| Formula | System | Functional | Theoretical bandgap [eV] | observed |
|---|---|---|---|---|
| wurtzite-stannite Li₂CdGeS₄ | using the r²SCAN-relaxed structure | G₀W₀@r2SCAN | 4.13 | band gap 3.15 eV |